We ran PBEsol on RbAlTh2Ti2O10 (P21/c) and found that its total magnetic moment per atom is 0.00 μB per atom.